Computed values

[PET-OMat-S (machine-learned potential)] WVN2 [Pmma]: cell volume per atom = 9.5 A^3/atom
[DFT-PBEsol] MgCdHgTe3 [Imm2]: ΔE_f = -0.44 eV atom⁻¹